1. InZnHo in P6<sub>3</sub>/mmc, no. 194: DFT-r2SCAN wavelength (dip in reflectance) 510 nm, reflectance (dip in reflectance) 41 %
2. Ga<sub>2</sub>ZnAuSr in I-4m2, no. 119: DFT-r2SCAN wavelength (dip in reflectance) 390 nm, reflectance (dip in reflectance) 46 %
3. LaNi2Sn2 in P4/nmm: DFT-r2SCAN wavelength (dip in reflectance) 410 nm, reflectance (dip in reflectance) 35 %
4. Ni<sub>3</sub>MgCa<sub>2</sub>As<sub>4</sub> in P-4m2, no. 115: DFT-r2SCAN wavelength (dip in reflectance) 580 nm, reflectance (dip in reflectance) 24 %
5. GaMgCa in Pnma, no. 62: DFT-r2SCAN wavelength (dip in reflectance) 480 nm, reflectance (dip in reflectance) 56 %
6. AuKTe in P6<sub>3</sub>/mmc, no. 194: r²SCAN+rVV10 wavelength (dip in reflectance) 660 nm, reflectance (dip in reflectance) 23 %
7. Li<sub>2</sub>Sb in P-62c, no. 190: DFT-r2SCAN wavelength (dip in reflectance) 400 nm, reflectance (dip in reflectance) 34 %
8. WAlSi in P3212: DFT-r2SCAN wavelength (dip in reflectance) 460 nm, reflectance (dip in reflectance) 40 %
9. AlLaCa<sub>2</sub> in P4mm, no. 99: DFT-r2SCAN wavelength (dip in reflectance) 400 nm, reflectance (dip in reflectance) 44 %
10. Ca2NiGa3 in P63/mmc: DFT-r2SCAN wavelength (dip in reflectance) 500 nm, reflectance (dip in reflectance) 51 %
11. GaRh<sub>3</sub>Ti<sub>2</sub> in P-3m1, no. 164: DFT-r2SCAN wavelength (dip in reflectance) 650 nm, reflectance (dip in reflectance) 45 %
12. RbNi2F6 in Fd-3m: r²SCAN+U wavelength (dip in reflectance) 680 nm, reflectance (dip in reflectance) 0.0 %
13. Ga<sub>2</sub>ZnCu<sub>5</sub> in P4/mmm, no. 123: DFT-r2SCAN wavelength (dip in reflectance) 620 nm, reflectance (dip in reflectance) 36 %
14. Nb2NiSe6 in C2/m: r²SCAN+rVV10 wavelength (dip in reflectance) 460 nm, reflectance (dip in reflectance) 33 %
15. Ca4Sb2N in I4/mmm: r²SCAN+rVV10 wavelength (dip in reflectance) 720 nm, reflectance (dip in reflectance) 3 %
16. Bi<sub>2</sub>CuBa in Cmcm, no. 63: r²SCAN+rVV10 wavelength (dip in reflectance) 520 nm, reflectance (dip in reflectance) 41 %
17. Ag2In in C2/c: DFT-r2SCAN wavelength (dip in reflectance) 540 nm, reflectance (dip in reflectance) 68 %
18. La3Ru2Pd2Ge4 in Immm: DFT-r2SCAN wavelength (dip in reflectance) 450 nm, reflectance (dip in reflectance) 40 %
19. Ca6Ag5Au in Cmmm: DFT-r2SCAN wavelength (dip in reflectance) 690 nm, reflectance (dip in reflectance) 58 %
20. TaWTe4 in Cm: r²SCAN+rVV10 wavelength (dip in reflectance) 690 nm, reflectance (dip in reflectance) 35 %
21. ZnAu<sub>3</sub>Ni in Cmcm, no. 63: DFT-r2SCAN wavelength (dip in reflectance) 610 nm, reflectance (dip in reflectance) 59 %
22. CuPt<sub>3</sub>Ta in C2/c, no. 15: DFT-r2SCAN wavelength (dip in reflectance) 410 nm, reflectance (dip in reflectance) 50 %
23. Ru<sub>3</sub>Mn<sub>5</sub> in Pmmm, no. 47: DFT-r2SCAN wavelength (dip in reflectance) 560 nm, reflectance (dip in reflectance) 50 %
24. Ti2VZnN in P4/mmm: DFT-r2SCAN wavelength (dip in reflectance) 400 nm, reflectance (dip in reflectance) 46 %
25. IrNiSe<sub>4</sub> in P2/m, no. 10: r²SCAN+rVV10 wavelength (dip in reflectance) 410 nm, reflectance (dip in reflectance) 38 %
26. La4AuAsS2 in P2/m: r²SCAN+rVV10 wavelength (dip in reflectance) 570 nm, reflectance (dip in reflectance) 18 %
27. Y2ScPd5Al2 in P4/mbm: DFT-r2SCAN wavelength (dip in reflectance) 430 nm, reflectance (dip in reflectance) 30 %
28. Al<sub>5</sub>Zn<sub>4</sub> in I4/mmm, no. 139: DFT-r2SCAN wavelength (dip in reflectance) 660 nm, reflectance (dip in reflectance) 70 %
29. Cu<sub>4</sub>Si in I4/m, no. 87: DFT-r2SCAN wavelength (dip in reflectance) 530 nm, reflectance (dip in reflectance) 48 %
30. WH (tungsten monohydride) in P6<sub>3</sub>/mmc, no. 194: DFT-r2SCAN wavelength (dip in reflectance) 610 nm, reflectance (dip in reflectance) 47 %
31. HfNi<sub>2</sub>Ge in P6<sub>3</sub>/mmc, no. 194: DFT-r2SCAN wavelength (dip in reflectance) 470 nm, reflectance (dip in reflectance) 40 %
32. Rh<sub>4</sub>La<sub>2</sub>LiP<sub>3</sub> in P-4m2, no. 115: DFT-r2SCAN wavelength (dip in reflectance) 600 nm, reflectance (dip in reflectance) 44 %